formula & symmetry & system & theory & remark & result \\
\hline
PdAu2Sn6(100) surface & C2/m & 15.1 Å thin film & DFT (r2SCAN) & - & γ_surf 0.7 J m-2 \\
BaPdSeS & P2_1/m & - & DFT (r2SCAN) & - & me* 0.57 mₑ \\
orthorhombic LuGaO3(100) surface & - & 11.0 Å thin film & DFT (r2SCAN) & - & ionization energy 6.5 eV \\
fcc iridium(311) surface & Fm-3m & 3.5 Å thin film & r2SCAN+SOC & - & density of states N(E) averaged over approximately EF ± 0.2 eV 1.482 states/eV per atom \\
Mg3RhAl3Si2 & P31m & neutral Mg-on-Al antisite, 54-atom cell & hybrid DFT (HSE06) & - & density of states N(E) averaged over approximately EF ± 0.4 eV 0.290 states/eV per atom \\
HfW2MoSi8 & Fmmm & substitutional Ge impurity at the Si site (next to 1 Mo, 5 Si and 4 W), on 1 of 16 sublattice sites & hybrid DFT (HSE06) & - & density of states N(E) averaged over approximately EF ± 0.4 eV 0.229 states/eV per atom \\
W5Mo3 & P4/mmm & neutral Mo-site vacancy (site 2 of 2), 32-atom cell, Mo-rich growth conditions & DFT-PBEsol & - & formation enthalpy 3.7 eV \\
TaRh3(0001) surface & R-3m & 4.4 Å thin film & DFT (r2SCAN) & - & average nearest-neighbor distance ⟨dNN⟩ 2.526 angstrom; film thickness measured between the outermost atomic centers 2.168 angstrom; minimum interatomic distance 2.526 angstrom \\
CoGa2Al6 & Immm & - & DFT (r2SCAN) & - & volume per atom 17 A^3/atom \\
chromium diarsenide & C2/m & - & DFT-PBEsol & - & density of states N(E) averaged over approximately EF ± 0.2 eV 0.460 states/eV per atom \\
Nb2MoRu4Ag & P4/mmm & - & DFT-PBEsol & - & a 4.264 angstrom; c-axis length 6.623 angstrom \\
Hf2ZrIrAu2Al3 & Amm2 & substitutional Nb impurity at the Zr site, on 1 of 4 sublattice sites & optB86b-vdW & doubtful: it includes the strain energy of another functional's geometry & energy of substitution 1.2 eV \\
MgPt2In & P4/mmm & substitutional Zn impurity at the In site, on 1 of 8 sublattice sites & r2SCAN+SOC & - & density of states N(E) averaged over approximately EF ± 0.4 eV 0.250 states/eV per atom \\
KScSe2(11-20) surface & R3m & 5.9 Å thin film & DFT (r2SCAN) & - & γ_surf 0.6 J m-2 \\
Mg2RhAu(110) surface & P4/mmm & 13.7 Å thin film & WC & - & density of states N(E) averaged over approximately EF ± 0.2 eV 0.341 states/eV per atom \\
V3GaC & Cmcm & Si substituting for C, 1 in 6 & DFT (r2SCAN) & - & density of states N(E) averaged over approximately EF ± 0.4 eV 0.662 states/eV per atom \\
Ga2Si2O7(010) surface & P2_1/c & 14.1 Å thin film & HSEsol & - & calculated minimum direct energy gap 4.691 eV \\
YRhAu2(100) surface & I-4m2 & 12.5 Å thin film & TM & - & work function 3.9 eV \\
ScNb8 & I4/mmm & - & hybrid DFT (HSE06) & - & formation energy per atom 0.1 eV atom⁻¹ \\
Mg7Sb & P-6m2 & neutral Mg-site vacancy (site 1 of 3), 48-atom supercell & OFR2 & doubtful & density of states N(E) averaged over approximately EF ± 0.4 eV 0.421 states/eV per atom \\
rubidium hafnium chloride & R-3 & - & MS-PBEl & - & calculated minimum direct energy gap 4.484 eV \\
ZrNi4P2 & P4_2/mnm & neutral Ni-site vacancy, supercell size: 28 atoms, reference: pure elements & DFT (r2SCAN) & - & formation enthalpy 1.1 eV \\
ZnAl4O7 & C2/c & neutral Zn-on-Al antisite (site 2 of 2), 48-atom cell, from the pure elements & r2SCAN+rVV10 & doubtful: it includes the strain energy of another functional's geometry & formation enthalpy 6.7 eV \\
Ca3Cu8Ga3 & P-1 & - & SCAN+rVV10 & - & density of states N(E) averaged over approximately EF ± 0.4 eV 0.393 states/eV per atom \\